vdW-DF-C09 run on zircon (ZrSiO₄), (110) biaxial strain, ε = +3% finished: calculated band gap = 4.4 eV; vs experiment: unstrained ZrSiO4 (body-centred tetragonal, I41/amd): band gap 6.5 eV (approximate)
r2SCAN meta-GGA run on Cu3 Na1 Se2 [P-3m1] (remark: doubtful: two programs disagree under PBEsol) finished: calculated band gap = 1.0 eV
HSE03+SOC run on Mo2 Te8 Ti1 W1 [Pmm2], pressure: 2 GPa finished: calculated band gap = 0.0 eV
HSE06 hybrid DFT run on Ta2NbPd [P4/mmm] finished: calculated band gap = 0.0 eV
HSE06 hybrid DFT run on Ag2 Hf1 Li1 Na1 S4 [P-42m] finished: calculated band gap = 2.8 eV
AM05 run on Au3 Co2 Ni1 O6 [C2/m] (remark: not the ground state) finished: calculated band gap = 0.0 eV
HSE06 hybrid DFT run on La2 Ni1 Zn1 [Amm2], pressure: 1.5 GPa finished: calculated band gap = 0.0 eV
optB86b-vdW run on Ir1 Mn1 Ni1 V1 [Pmmm] (remark: doubtful) finished: calculated band gap = 0.0 eV
HSE06+D3(BJ) run on 2H-SnS₂ [P-3m1], under uniaxial strain of -3% in the [1-100] direction finished: calculated band gap = 2.1 eV; vs experiment: unstrained SnS2 (P-3m1): band gap 2.28 eV (single crystal, 300 K, indirect, XPS and IPES)
r²SCAN+SOC run on Al1 Pd1 Pt2 [P4/mbm] finished: calculated band gap = 0.0 eV
HSE06+D3(BJ) run on Br4 Ga1 Hg1 [P-1], pressure: 1.5 GPa finished: calculated band gap = 3.4 eV
OFR2 run on Ta2 Ti1 W1 [Fm-3m], in the Ta₂WRu lattice finished: calculated band gap = 0.0 eV
HISS run on Hf1 O6 W1 Zr1 [P312] (remark: doubtful) finished: calculated band gap = 0.6 eV
HSE06 hybrid DFT run on Al2 C1 Fe2 Y1 [P4/mmm] finished: calculated band gap = 0.0 eV
PBEsol+D3 run on Cl2 Te2 Zn3 [I2₁3] finished: calculated band gap = 1.9 eV
HSEsol run on Br2 H4 O2 Sr1 [C2/m] finished: calculated band gap = 6.0 eV